{"compound": "gas-phase reaction MoOBr → MoO + Br", "method": "ωB97M(2)//PBE0-D3(BJ)", "remark": "not checked against measurements", "ΔH_r(T = 298 K) [kJ mol⁻¹]": 410.9}
{"compound": "InP(100)-(2×2), ending in P dimers with one H each", "system": "etch step *In + *PH + HF(g) + H2O(g) → *In-F + *PH-H + H2O(g) (HF splitting its H-F bond over In and PH, with H2O as the proton's relay), in-plane supercell area: 1.39 nm2", "method": "HSE06-D3(BJ)//r²SCAN+rVV10", "remark": "not checked against measurements", "activation energy E_a, referenced to the adsorbed state [eV]": 0.99, "relative energy of the transition state, with the separated reactants as zero [eV]": -0.01, "reverse reaction barrier with the products still adsorbed [eV]": 0.79}
{"compound": "reaction RuH(PF3)4* → Ru(PF3)4* + H* on Ru/Si-terminated CsCl-type RuSi(110)", "method": "harmonic transition-state theory on RPBE//rev-vdW-DF2", "remark": "only an estimate, as no saddle converged", "log10(k_f/s⁻¹) at 200 °C": 4.1, "log10(k_f/s⁻¹) at 300 °C": 5.6, "log10(k_f/s⁻¹) at 400 °C": 6.7, "log10 of the backward rate constant in site⁻¹ s⁻¹ at 300 °C and unit coverages": 4.5}
{"compound": "InP(001)-2×2:H", "system": "neutral As atom on P's site, dimers with one H each, 1.39 nm² simulation cell", "method": "RPBE//r²SCAN+rVV10", "remark": "r2SCAN+rVV10 missed its lab check", "segregation energy from the ninth atomic layer to the top atomic layer (a covered site) (negative if favourable) [eV]": 0.19, "segregation energy from the ninth atomic layer to the top atomic layer (a threefold site next to one anion) (negative if favourable) [eV]": -0.21, "segregation energy from the ninth atomic layer to the third atomic layer (negative if favourable) [eV]": -0.14, "segregation energy from the ninth atomic layer to the fifth atomic layer (negative if favourable) [eV]": -0.01, "segregation energy from the ninth atomic layer to the seventh atomic layer (negative if favourable) [eV]": -0.03}
{"compound": "α-cristobalite SiO2(101) surface with 4.9 single silanols/nm²", "system": "etch step (*O)3SiF + PF3(g) → (*O)2SiF2 + *OPF2 (PF3 breaking the Si-O back bond), lateral cell size: 1.63 nm²", "method": "HSE06-D3(BJ)//r²SCAN+rVV10 with a CCSD(T) cluster correction", "remark": "r2SCAN+rVV10 missed its lab check on barriers", "forward barrier from the adsorbed state [eV]": 2.34, "transition-state energy minus the sum of the isolated reactant energies [eV]": 2.05, "reverse barrier [eV]": 1.52, "overall reaction barrier, taken as the greatest climb from any state to one after it [eV]": 2.34}
{"compound": "(001) silicon with HfO2 over an interlayer of SiO2", "system": "Si dangling bond (backed by two Si and one O) (charge -1; 0.1 Å into the Si from the Si/SiO2 interface at the channel's lower face; nearest its centre are Si at 0.0 Å, O at 1.7 Å and Si at 2.4 Å) in a stack", "method": "PBEsol on HSE06 geometries", "remark": "atoms' shifts narrowly missed their lab check; one small model of the interface", "defect-induced O 1s core-level binding-energy shift without final-state effects, for an individual atom 4.4 Å from the defect centre [eV]": -0.25}
{"compound": "monoclinic (P21/c) Hf0.5Zr0.5O2 with Ge on 6.25% of the cation sites", "system": "clamped to the polar phase's (111) plane at -1% biaxial strain, in its own lowest orientation, one quasi-random Hf15Zr15Ge2O64 cell", "method": "GGA-PBEsol", "remark": "not checked against measurements; the monoclinic phase is strongly distorted", "calculated bandgap energy (counting any defect levels) [eV]": 3.83}
{"compound": "cubic Ir", "space_group": "Fm-3m, cubic", "system": "freestanding (111) thin film (t = 0.67 nm), 3-monolayer film, J ∥ [1-21], 300 K", "method": "PBEsol + non-self-consistent spin-orbit coupling on rescaled r²SCAN geometries", "remark": "not checked against measurements", "ballistic conductance per width G/W at -0.2 eV relative to the Fermi level [G₀/nm]": 16.7, "ballistic conductance per width G/W at -0.1 eV relative to the Fermi level [G₀/nm]": 17.0, "ballistic conductance per width G/W at +0.1 eV relative to the Fermi level [G₀/nm]": 15.9, "ballistic conductance per width G/W at +0.2 eV relative to the Fermi level [G₀/nm]": 14.1}
{"compound": "H adatom on clean TiC(100)", "system": "0.82/nm² coverage", "method": "r²SCAN+rVV10", "shortest interfacial H-C bond, adsorbate H to substrate C [Å]": 1.12}
{"compound": "(Li, Sc) co-doped layered hexagonal ZnO with 25% Li and 25% Sc on the cation sites, layers held flat", "system": "no applied stress, one SQS realization with cell contents Zn24Li12Sc12O48", "method": "GGA-PBEsol", "remark": "not checked against measurements", "lattice parameter a [Å]": 3.488, "unit-cell edge c [Å]": 4.360}
{"compound": "Al(111) slab with a single Ta-for-Al substitution at 4.7 Å depth", "method": "BEEF-vdW on rescaled rev-vdW-DF2 geometries", "remark": "the same calculation in rev-vdW-DF2 missed its lab check on pure metals", "energy to replace one aluminum atom with tantalum using the elemental solids as reservoirs [eV]": -0.86}
{"compound": "orthorhombic NiSi", "space_group": "Pnma, orthorhombic", "system": "unsupported nanowire of diameter 1.5 nm with its axis along [100], made, 76 atoms per unit cell, composition Ni38Si38, T = 300 K, transport along the wire axis", "method": "r²SCAN", "remark": "not checked against measurements; the k-mesh may miscount a channel", "ballistic conductance at -0.2 eV relative to the Fermi level [G₀]": 7.48, "ballistic conductance at -0.1 eV relative to the Fermi level [G₀]": 8.49, "ballistic conductance at +0.1 eV relative to the Fermi level [G₀]": 8.28, "ballistic conductance at +0.2 eV relative to the Fermi level [G₀]": 7.87}
{"compound": "Si(111)–CH3 at 100% coverage of the Si atop sites", "system": "band of the antisymmetric C-H stretch of CH3 bonded to Si (18 modes per cell), slab model with a cell area of 1.2 nm²", "method": "r²SCAN+rVV10", "bond length averaged over the stretching bonds [Å]": 1.093, "Cartesian interatomic force constant along the bond [eV/Å²]": 30.3}
{"compound": "self-trapped holes (a peroxide at charge +2) in amorphous In-Ga-Zn oxide (In:Ga:Zn = 1:3:2)", "system": "on atoms within a few Å of an O site at the top of the valence band, originally bonded to Ga at 1.91 Å, Zn at 1.94 Å, In at 2.02 Å", "method": "DD-PBE0", "remark": "a learned potential made the glass; not checked against measurements, and a related check on crystals missed; one site in one model", "(2+/0) CTL below the CBM [eV]": 2.83, "(2+/0) CTL above the VBM [eV]": 1.07}
{"compound": "sphalerite-structure Zn0.67Mg0.33O:Sr (8.33 at.% of cations)", "system": "no applied stress, one SQS realization with cell contents Zn28Mg16Sr4O48", "method": "r²SCAN+rVV10", "mean Zn charge state from Bader partitioning, positive for electron loss [e]": 1.26, "mean Mg charge state from Bader partitioning, positive for electron loss [e]": 1.73, "mean Sr charge state from Bader partitioning, positive for electron loss [e]": 1.53, "mean O charge state from Bader partitioning, positive for electron loss [e]": -1.44}
{"compound": "a free-standing (101) film of 5 cation layers cut from tetragonal (P42/nmc) Hf0.5Zr0.5O2", "system": "indexed on a 3.6 × 3.6 × 5.2 Å cell, Hf and Zr in alternate planes, 1×2 cell, bare", "method": "one-shot HSE06 on r²SCAN+rVV10 orbitals and geometries", "remark": "this method missed its lab check; the k-mesh can miss a band edge", "ionization energy (IE) from the bulk VBM to the higher of the two faces' vacuum levels [eV]": 8.30, "ionization energy (IE) from the bulk VBM to the lower of the two faces' vacuum levels [eV]": 8.27}